First-principles data

PET-OMat-S (machine-learned potential) gives the (10-10) facet of Ga3NiRh2Hf3 [P-62m, #189] (6.1 Å thick layer) a γ_surf of 1.8 J m⁻².